Computed values

α-cristobalite SiO2(101) with 4.9 single silanols per nm², band of the C-H stretch of CH bonded to two C and Hf (5 modes per cell) at the reacting site before the step O-Hf(C5H5)(OH)2* + H2O → O-Hf(OH)3* + CpH (earlier: HfCp(NMe2)3 binds at O-H and loses NMe2 as HNMe2, then H2O replaces the grafted group's NMe2 with OH, releasing HNMe2 (twice)), 1.6 nm² cell by rev-vdW-DF2 (remark: not checked against measurements) => out-of-plane IR intensity per cell 0.7 km/mol